Simulation summary

DD-PBE0 on HSE06 geometries run on silicon (Si), arsenic-vacancy complex (As_Si–V_Si), charge 0, spin 1/2, about Cs symmetry, nucleus: Si with 4 Si at 2.36 Å, 3.82 Å from the atom with the most spin (remark: the isotropic part lacks core polarization) finished: ²⁹Si isotropic hyperfine coupling constant = -24.4 MHz, anisotropic ²⁹Si hyperfine constant b (A∥ = a + 2b) = -4.82 MHz
DD-PBE0 on HSE06 geometries run on alpha-quartz silica (space group P3221, #154), native silicon interstitial, charge +1, spin 1/2, about C1 symmetry, nucleus: Si with 2 O at 1.61 to 1.85 Å and 1 Si at 2.30 Å, part of the defect and with the most spin (remark: the state is in doubt; the isotropic part lacks core polarization) finished: ²⁹Si isotropic hyperfine coupling constant = -705 MHz, anisotropic ²⁹Si hyperfine constant b (A∥ = a + 2b) = -76.4 MHz